Simulation summary

EAM (force field) gives trigonal Al$_2$Ni [P-3m1] (uniaxial strain ε = -0.8% along [0001]) a cell volume per atom of 13 Å^3/atom.